{"formula": "HfNb₂Sn", "sg": "No. 131", "xc": "GGA-PBE", "bulk modulus K [GPa]": 137}
{"formula": "Cs₃Au₃As₂", "sg": "No. 166", "xc": "r²SCAN", "formation energy per atom [eV/atom]": -0.61}
{"formula": "AgYS₂", "sg": "No. 166", "case": "nonmagnetic calculation", "xc": "r2SCAN+rVV10", "bulk modulus K [GPa]": 74}
{"formula": "Cu₂SnTe₃", "sg": "No. 9", "xc": "r2SCAN+rVV10", "formation energy per atom [eV/atom]": -0.15, "observed": "Cu2SnTe3 (phase not stated): formation enthalpy -118.7 kJ/mol (298 K, EMF)"}
{"formula": "Fr₂LiOs(CN)₆", "sg": "No. 225", "xc": "HSE", "computed energy band gap [eV]": 0.89}
{"formula": "Li₄HgO₃", "sg": "No. 2", "xc": "r²SCAN", "formation energy per atom [eV/atom]": -1.59}
{"formula": "ZnNiMn₃O₈", "sg": "No. 8", "xc": "GGA-PBE", "net spin moment [μB per atom]": 0.54}
{"formula": "TiRuAs", "sg": "No. 189", "xc": "PBEsol, harmonic", "minimum PBEsol ω_opt at Γ (< 0 if imaginary) [1/cm]": -45, "highest zone-centre vibrational frequency in PBEsol neglecting LO–TO splitting [1/cm]": 313, "PBEsol-calculated frequency of the lowest-lying cell-doubling phonon (negative for an unstable mode) [1/cm]": -23, "largest imaginary phonon frequency from PBEsol (shown as negative, 0 if none) [1/cm]": -45, "ω_max (PBEsol phonons) [1/cm]": 335}